Calculated properties

Q: What does r2SCAN+rVV10 give for SiMe2(NMe2)2 adsorbed on bare TiN(100) (coverage 0.86 × 10¹⁴ cm⁻², molecular state)?
A: The energy cost of deforming the surface to its adsorbed geometry is 0.16 eV, the deformation energy of the adsorbate is 0.66 eV, the E<sub>int</sub> between the deformed adsorbate and surface is -2.24 eV and the non-local dispersion part of the adsorption energy is -0.85 eV.

Task: estimate the r2SCAN+rVV10 result for HBr adsorbed on the hydroxylated α-Al<sub>2</sub>O<sub>3</sub> (0001) surface (15.3 bridging OH nm⁻²) (coverage 0.73 × 10¹⁴ cm⁻², molecular state) (remark: at best metastable, as a reacted form is lower in r2SCAN+rVV10).
Answer: energy cost of deforming the surface to its adsorbed geometry 0.20 eV, deformation energy of the adsorbate 0.07 eV, E<sub>int</sub> between the deformed adsorbate and surface -0.66 eV, non-local dispersion part of the adsorption energy -0.14 eV, ΔZPE_ads 0.05 eV and maximum harmonic frequency of the adsorbate 1791 1/cm

Q: What does r2SCAN+rVV10 give for SiH<sub>4</sub> on unpassivated GaSb(110) (coverage 0.63 × 10¹⁴ cm⁻², molecular state)?
A: The energy cost of deforming the surface to its adsorbed geometry is 0.02 eV, the deformation energy of the adsorbate is 0.01 eV, the E<sub>int</sub> between the deformed adsorbate and surface is -0.36 eV, the non-local dispersion part of the adsorption energy is -0.15 eV, the ΔZPE_ads is 0.03 eV and the maximum harmonic frequency of the adsorbate is 2261 1/cm.

Task: estimate the r2SCAN+rVV10 result for BCl3 adsorbed on hydroxylated wurtzite ZnO(0001), with 5.6 bridging OH per nm² (coverage 0.92 per nm², intact) (remark: the slab has an unscreened polarization field; at best metastable, as a reacted form is lower in r2SCAN+rVV10; a bond of the surface opens).
Answer: energy cost of deforming the surface to its adsorbed geometry 2.47 eV, deformation energy of the adsorbate 2.75 eV, E<sub>int</sub> between the deformed adsorbate and surface -8.05 eV, non-local dispersion part of the adsorption energy -0.35 eV, ΔZPE_ads 0.02 eV and maximum harmonic frequency of the adsorbate 1254 1/cm

Q: What does r2SCAN+rVV10 give for atomic Cl adsorbed on fluorinated bixbyite In2O3(111), with 3.4 bridging F per nm² (0.56/nm² coverage) (remark: the gap nearly closes, so it's sensitive to the cell and method)?
A: The energy cost of deforming the surface to its adsorbed geometry is 1.31 eV, the E<sub>int</sub> between the deformed adsorbate and surface is -2.74 eV, the non-local dispersion part of the adsorption energy is -0.17 eV, the ΔZPE_ads is 0.03 eV and the maximum harmonic frequency of the adsorbate is 202 1/cm.

Q: What does r2SCAN+rVV10 give for Si(nPr)Cl3 adsorbed on bare Co(0001) (coverage 1.19 per nm², intact) (remark: at best metastable, as a reacted form is lower in r2SCAN+rVV10)?
A: The energy cost of deforming the surface to its adsorbed geometry is 0.03 eV, the deformation energy of the adsorbate is 0.03 eV, the E<sub>int</sub> between the deformed adsorbate and surface is -0.83 eV and the non-local dispersion part of the adsorption energy is -0.60 eV.

Q: What does r2SCAN+rVV10 give for Cl adatom on freestanding monolayer MoSe<sub>2</sub> (0.66/nm² coverage)?
A: The energy cost of deforming the surface to its adsorbed geometry is 0.02 eV, the E<sub>int</sub> between the deformed adsorbate and surface is -1.03 eV, the non-local dispersion part of the adsorption energy is -0.12 eV, the ΔZPE_ads is 0.01 eV and the maximum harmonic frequency of the adsorbate is 244 1/cm.

Q: What does r2SCAN+rVV10 give for Mo(NtBu)2(NMe2)2 adsorbed on bare Cu(111) (coverage 0.67 × 10¹⁴ cm⁻², molecular state)?
A: The energy cost of deforming the surface to its adsorbed geometry is 0.54 eV, the deformation energy of the adsorbate is 1.11 eV, the E<sub>int</sub> between the deformed adsorbate and surface is -3.61 eV and the non-local dispersion part of the adsorption energy is -1.32 eV.